{"formula": "V_In near the interface of coherently strained In0.5Ga0.5As on InP(001)", "case": "at a depth of 0.8 Å in the InP from interface 1, with 2 As + 2 P as nearest neighbors", "xc": "HSE", "remark": "one site in one model; one charge is only metastable; this method missed its lab check", "(-2/-3) charge transition level above the VBM of In0.5Ga0.5As [eV]": 0.61, "(-2/-3) charge transition level below the CBM of In0.5Ga0.5As [eV]": -0.09, "(-2/-3) charge transition level above the VBM of InP [eV]": 1.07, "(-2/-3) charge transition level below the CBM of InP [eV]": 0.25}
{"formula": "pristine (10-10) face of GaN", "case": "ordered monolayer of the sulfonic acid C10H5F17O3S (R-SO3H → RSO3* + H*, R = 1H,1H,2H,2H-perfluorodecyl, H* on a surface anion), 2.03 × 10¹⁴ molecules/cm², 1 per cell", "xc": "rev-vdW-DF2", "number of gauche dihedrals in the tail chains [per cell]": 0, "average number of bonds anchoring the adsorbate to the surface [per molecule]": 2, "average length of the bonds between the molecule's oxygen and surface gallium [Å]": 1.98}
{"formula": "amorphous indium zinc oxide with an atomic In:Zn ratio of 1:2", "case": "O atom (bonded to 1 In and 3 Zn; 2.95 Å from the defect) at interstitial H (charge +1; as a hydroxyl; nearest metals Zn at 2.5 Å, Zn at 2.5 Å, Zn at 2.7 Å, Zn at 2.7 Å and In at 2.8 Å)", "xc": "r²SCAN", "remark": "not checked against measurements; a learned potential made the glass; without the cell's charged background, about 0.2 eV higher per unit of positive charge; with the core hole its sign may differ", "O 1s BE shift (initial state only) vs. mean O BE of the defect-free film [eV]": 0.03, "O 1s binding energy shift without final-state effects, relative to the same atom in the absence of the defect [eV]": -0.04}
{"formula": "InP (indium phosphide)", "case": "beryllium substitutional on indium paired with a sulfur substitutional on phosphorus, charge 0, C3v symmetry, local vibrational mode: the 3rd highest of 6, mostly of atoms other than the defect's Be, 2-fold degenerate, in a phonon gap", "xc": "RPBE at r²SCAN's lattice", "remark": "its lab check passed, but had no case like this", "harmonic wavenumber for a supercell of 64 lattice sites with single-k-point sampling [cm⁻¹]": 251}
{"formula": "gas-phase dissociation AlMe2(dmp) → AlMe2 + dmp", "case": "dmp: 3-dimethylaminopropyl", "xc": "CCSD(T)//ωB97X-D3(BJ)", "remark": "not checked against measurements", "BDE at 0 K [eV]": 4.47}
{"formula": "HfZrO4 (hafnium zirconium oxide)", "sg": "Pc", "case": "tantalum substitutional on hafnium paired with an interstitial hydrogen atom, polar orthorhombic phase, Hf and Zr in alternate (001) planes, charge +1, spin 1/2, about C1 symmetry, nucleus: O with 1 Hf at 2.12 Å, 2 Zr at 2.15 to 2.23 Å and 1 Ta at 2.22 Å, 2.22 Å from the atom with the most spin", "xc": "HSE", "remark": "this charge is never the stable one", "¹⁷O principal hyperfine coupling constant (smallest in magnitude) [MHz]": 3.23, "intermediate-magnitude principal value of the ¹⁷O hyperfine tensor [MHz]": 4.48, "¹⁷O A-tensor eigenvalue of largest magnitude [MHz]": -7.07, "core-polarisation term of the isotropic ¹⁷O HFCC [MHz]": 1.72}
{"formula": "TaCp(CO)3 adsorbed on N-terminated ε-TaN(10-11)", "xc": "rev-vdW-DF2", "remark": "this method missed its lab check; some starts fell apart, so it may be short-lived", "E_form using solid Ta and CH4, H2O and H2 gases as references [eV]": 6.05}
{"formula": "hydroxylated bixbyite Y2O3(111) (3.1 bridging OH nm⁻²)", "case": "reaction O-H* + Y(EtCp)3 → O-Y(EtCp)2* + EtCpH (first ligand exchange), slab model with a 1.94 nm² lateral cell", "xc": "r²SCAN+rVV10", "Bader net atomic charge on the reacting O atom, transition state [e]": -1.39, "Bader net atomic charge on the reacting H atom, transition state [e]": 0.37, "Bader net atomic charge on the reacting Y atom, transition state [e]": 2.01}
{"formula": "aqueous conversion of [Sc(C6H4O2)(OH)(H2O)3] (distorted octahedral, singlet, ligand bound by 2 phenolic O) to [Sc(C6H4O2)(OH)(H2O)4] (pentagonal bipyramidal, singlet, ligand bound by 2 phenolic O)", "case": "balanced by liquid water; ligand, in any protonation state: catecholate", "xc": "PBE0-D3(BJ)/SMD//B3LYP-D4 with no outer waters", "remark": "not checked against measurements", "standard ΔG at 25 °C [kJ mol⁻¹]": 18.3}
{"formula": "Hf", "sg": "P63/mmc", "case": "vacancy-assisted manganese migration, substitutional on the Hf site, paired with V_Hf", "xc": "r²SCAN", "local magnetic moment on Mn in the most stable configuration [Bohr magnetons]": 3.98, "ground-state relaxation volume [Å3]": -13.9, "minimum Mn-Hf distance in the ground state [Å]": 3.05}
{"formula": "an O vacancy near the interface of SiO2 on the polar faces of 4H-SiC", "case": "3.1 Å into the amorphous SiO2 from interface 1, the Si face, (0001), of 4H-SiC against SiO2, total charge 0, reaction: Si-Si + HF → Si-F + H-Si", "xc": "RPBE", "remark": "one path at one site in one model; not checked against measurements", "forward energy barrier [eV]": 0.53, "reverse energy barrier [eV]": 2.28, "reaction energy [eV]": -1.75}
{"formula": "reactant complex of the gas-phase abstraction Ru(C2H5)Cp(CO)2 + O → Ru(CH3CH)Cp(CO)2 + OH", "case": "triplet spin state", "xc": "ωB97X-D3(BJ)", "ΔS(298 K, 1 bar) relative to separated reactants [J/(mol K)]": -114.6, "Ru–O bond length (additional bond between the reactants) [Å]": 2.52, "Ru-O Mayer bond order (extra bond between the reactants)": 0.44, "Hirshfeld charge of the first reactant fragment [e]": 0.23, "sum of atomic spin populations over the first reactant": 0.46}
{"formula": "cuprite Cu2O", "case": "oxygen vacancy paired with an interstitial hydrogen atom, charge state +1", "xc": "r²SCAN", "remark": "such values missed their lab check, which had only other elements; the H fills the vacancy", "initial-state Cu 2p core-level shift (CLS) in binding energy vs. pristine bulk, mean over 4 atoms 1.6 Å from the defect centre [eV]": 0.95, "Cu 2p XPS binding energy shift from the pristine host (initial-state approximation, one atom 3.4 Å away from the defect center) [eV]": 0.69, "initial-state Cu 2p core-level binding energy shift relative to the pristine crystal, averaged over 8 atoms at 3.5 Å from the defect center (lower value of 2 inequivalent site types at that distance) [eV]": 0.68, "initial-state Cu 2p core-level binding energy shift relative to the pristine crystal, averaged over 2 atoms at 3.5 Å from the defect center (higher value of 2 inequivalent site types at that distance) [eV]": 0.71}
{"formula": "bare hexagonal La2O3(0001)", "case": "Si atom (in ClH2Si; bonded to 2 H and Cl, and to O of the surface) of reacted SiH2Cl2 (split into ClH2Si (on La and O) and Cl (on La)), coverage 0.83 per nm²", "xc": "r²SCAN on r²SCAN+rVV10 geometries", "remark": "other products may be lower", "ground-state QTAIM charge of Si [e]": 2.82}
{"formula": "the reaction ZrI* + H* → Zr* + HI* on Si-terminated ZrSi2(021) (axes c < a < b)", "xc": "RPBE//rev-vdW-DF2", "remark": "the path's real top is probably higher; probably too high; only an estimate, as no saddle converged; the top lies below the separated reactants or products", "reaction barrier referenced to the separately adsorbed reactants [eV]": 2.45}
{"formula": "Al2Y", "sg": "Fd-3m", "case": "interstitial N next to a vacancy of Y", "xc": "r²SCAN + defect scattering theory", "remark": "not checked against measurements", "residual resistivity per atomic percent in the dilute limit [μΩ cm per at.%]": 61.8}
{"formula": "a-In–Ga–Zn–O with cation ratio In:Ga:Zn = 1:3:6", "case": "In atom (neighbours O at 2.12, 2.17, 2.19 and 2.52 Å; nearest metal Zn at 3.09 Å; 2.81 Å from the defect) with the most spin in its sphere at an O vacancy holding one H (charge 0; as H on metal; the missing O was bonded to 1 In, 1 Ga and 2 Zn; nearest metals Ga at 1.9 Å, Zn at 2.0 Å, Zn at 2.3 Å, In at 2.8 Å and Ga at 3.6 Å)", "xc": "r²SCAN", "remark": "not checked against measurements; a learned potential made the glass; it may ionize in a larger cell; this method's Ga and In couplings were 30 to 70% too small in two measured radicals; the isotropic part lacks core polarization; this form is never the stable one in HSE06", "¹¹⁵In isotropic hyperfine coupling constant [MHz]": 5857, "weakest principal hyperfine coupling to the indium-115 nucleus [MHz]": 5794, "principal value of A(¹¹⁵In) with the second-largest magnitude [MHz]": 5797, "¹¹⁵In A-tensor principal value (largest by absolute value) [MHz]": 5979}
{"formula": "SiO2", "sg": "P41212", "case": "α-cristobalite structure, in shear on (011) along [100], other stresses relaxed", "xc": "r²SCAN", "remark": "past the first instability in r2SCAN", "relative change in shear-plane spacing at 49% shear strain [%]": -9.6, "relative change in shear-plane spacing at 50.7% shear strain [%]": -10.1, "relative change in shear-plane spacing at 52.5% shear strain [%]": -10.5, "relative change in shear-plane spacing at 56% shear strain [%]": -11.7}
{"formula": "V2N (vanadium nitride)", "sg": "P-31m", "case": "interstitial manganese atom", "xc": "r²SCAN", "Mn Bader charge [e]": -0.98, "local magnetic moment on Mn [Bohr magnetons]": 0, "relaxation volume [Å3]": 13.3, "d_min(Mn-V) [Å]": 2.02}
{"formula": "C", "sg": "Fd-3m", "case": "Al on C's site next to interstitial C, in its lowest form at each charge", "xc": "r²SCAN", "Ω_rel at q = 0 [Å3]": 19.4, "lower bound over defect orientations of the formation energy change per unit tensile biaxial strain in the (001) plane, defect charge 0 [meV/%]": -1257, "maximum dE_f/dε over defect orientations for biaxial tensile strain in the (001) plane, charge state 0 [meV/%]": -705, "strain derivative of the defect formation energy for uniaxial stress along [110] (tensile strain positive), charge state 0, minimum over defect orientations [meV/%]": -662, "strain sensitivity of the defect formation energy under [110] uniaxial tensile stress, signed maximum over orientations (q = 0) [meV/%]": -292}
{"formula": "adsorbate-free Co(0001) surface", "case": "ordered monolayer of the alkyne C20H38 (R-C≡CH → RCC* + ½ H2, R = octadecyl)", "xc": "BEEF-vdW on rev-vdW-DF2 geometries", "remark": "not checked against measurements; a small difference, which magnifies errors", "reaction energy per additional molecule as coverage goes from 3.81 to 4.76 nm⁻² (negative if favourable) [eV]": -2.3, "reaction energy per additional molecule as coverage goes from 4.76 to 5.44 nm⁻² (negative if favourable) [eV]": -1.1}
{"formula": "Zr(cyclo[C(CH2)CHCHCHCH])(CH3O)(MeCp)(CH3) adsorbed on Al-terminated D023-ZrAl3(110)", "xc": "rev-vdW-DF2", "shortest C–Al bond length between adsorbate and surface [Å]": 2.05, "shortest O–Al bond length between adsorbate and surface [Å]": 1.89, "longest Zr-C bond length in the adsorbate [Å]": 2.60, "maximum C-C bond length within the adsorbate [Å]": 1.50, "d(Zr–O) in the adsorbate [Å]": 2.17, "d(C–O) in the adsorbate [Å]": 1.44}
{"formula": "a-In–Ga–Zn–O with cation ratio In:Ga:Zn = 1:4:1", "case": "H on metal at an O vacancy holding one H (charge +1)", "xc": "LAK on r²SCAN geometries", "remark": "such values missed their lab check, which had only other elements; a learned potential made the glass; some sites include a lasting rearrangement of the glass", "mean abs(C_Q) of ²H over 3 sites coordinated by 1 Ga and 1 Zn [MHz]": 0.087, "mean abs(C_Q) of ²H over 3 sites coordinated by 1 In and 1 Ga [MHz]": 0.071}
{"formula": "Rh", "sg": "Fm-3m", "case": "Ti_Rh-C_i pair, separated by 4.27 Å, 1 host atom adjacent to both, 6 Rh around C, 108-site supercell", "xc": "r²SCAN", "d_min(C-Rh) [Å]": 2.00}
{"formula": "gas-phase ligand exchange Ti(N(CH3)2)4 + BCl3 → Ti(N(CH3)2)3Cl + BCl2N(CH3)2", "xc": "PW6B95-D3(BJ)//ωB97X-D3(BJ)", "remark": "not checked against measurements", "ΔH‡ (298 K, singlet path, vs. separated reactants) [kJ mol⁻¹]": -118.6}
{"formula": "CoSi2", "sg": "Fm-3m", "case": "randomly placed Al atoms on Si sites, 12.1 per 100 lattice sites, or 18% of the Si sites, atoms at rest, averaged over directions", "xc": "PBEsol + Kubo-Greenwood", "residual electrical resistivity [uOhm cm]": 13.6, "ratio of residual resistivity ρ_0 to defect content [μΩ cm per % of sites]": 1.1}
{"formula": "Mo2C (molybdenum carbide)", "sg": "Pbcn", "case": "solute Fe atoms, chemical potentials bounded by the elemental phases or spontaneous vacancy formation, competing compounds not considered", "xc": "r²SCAN", "remark": "this method missed its lab check", "activation energy for Mo-vacancy-mediated diffusion at equilibrium under Mo-rich conditions, referenced to the most stable site [eV]": 4.95, "C-rich equilibrium activation enthalpy of diffusion via V_Mo, with its most stable site as the zero of energy [eV]": 4.69}
{"formula": "a-In–Ga–Zn–O with cation ratio In:Ga:Zn = 3:1:1", "case": "O atom (bonded to 3 In and 1 Ga; 4.00 Å from the defect) at interstitial H (charge -1; as a hydroxyl; nearest metals Ga at 2.5 Å, In at 2.6 Å, In at 2.7 Å, Zn at 2.8 Å and In at 2.8 Å)", "xc": "HSE06 on r²SCAN geometries", "remark": "such values missed their lab check; a learned potential made the glass; it may ionize in a larger cell; metals trap two of the electrons, and in HSE06 such forms are almost never as stable as charge +1", "electric quadrupole coupling constant C_Q of the O-17 nucleus [MHz]": 2.72}
{"formula": "Si4O5N2/Si(001)", "case": "regular Si-Si bond with added 2 H (charge +2; 0.6 Å into the Si from the interface; nearest its centre are H at 0.7 Å, Si at 1.3 Å and O at 2.2 Å) in a stack", "xc": "PBEsol on HSE06 geometries", "remark": "atoms' shifts narrowly missed their lab check; one small model of the interface", "initial-state Si 2p XPS shift produced by the defect at a single atomic site 1.3 Å from its center [eV]": 0.69, "initial-state O 1s XPS shift produced by the defect at a single atomic site 2.2 Å from its center [eV]": 1.16, "initial-state O 1s XPS shift produced by the defect at a single atomic site 2.6 Å from its center [eV]": 0.94, "initial-state Si 2p BE shift due to the defect for the atom with the lower of 2 distinct values 2.7 Å from its center [eV]": 0.78, "initial-state Si 2p core-electron binding energy shift (ΔCEBE) induced by the defect on one atom lying 2.7 Å from its centre, the higher in value of 2 classes at that radius [eV]": 1.15, "initial-state O 1s XPS shift produced by the defect at a single atomic site 2.9 Å from its center [eV]": 0.95}
{"formula": "amorphous indium gallium oxide with an atomic In:Ga ratio of 1:5", "case": "Ga atom (bonded to 4 O; 2.88 Å from the defect) at an O vacancy (charge +2; the missing O was bonded to 2 Ga; nearest metals Ga at 2.7 Å, Ga at 2.7 Å, Ga at 2.9 Å, Ga at 2.9 Å and Ga at 3.4 Å)", "xc": "LAK on r²SCAN geometries", "remark": "such values missed their lab check; a learned potential made the glass; includes a lasting rearrangement of the glass", "quadrupole interaction constant C_Q of the ⁷¹Ga nucleus [MHz]": -24.1}
{"formula": "polar orthorhombic (Pca2_1) HfO2, Al on 6.25% of cation sites, Gd on 6.25% of cation sites, compensating O vacancies on 3.12% of O sites", "case": "cell and ions relaxed to zero stress, single Hf28Al2Gd2O62 SQS cell", "xc": "r²SCAN+rVV10", "remark": "the polar phase is strongly distorted", "crystallographic density [g/cm^3]": 9.933, "effective polar phonon frequency ω_eff [cm⁻¹]": 252}
{"formula": "a-In2O3", "case": "In atom (bonded to 5 O and 1 H; to 6 O without the defect; 2.00 Å from the defect) at an O vacancy holding two H (charge +2; as one H on metal and a hydroxyl; the missing O was bonded to 4 In; nearest metals In at 2.1 Å, In at 2.1 Å, In at 2.4 Å, In at 2.6 Å and In at 3.5 Å)", "xc": "r²SCAN", "remark": "not checked against measurements; a learned potential made the glass; without the cell's charged background, about 0.2 eV higher per unit of positive charge; with the core hole its sign may differ", "In 1s BE shift (initial state only) vs. mean In BE of the defect-free film [eV]": 0.49, "In 1s binding energy shift without final-state effects, relative to the same atom in the absence of the defect [eV]": 0.79}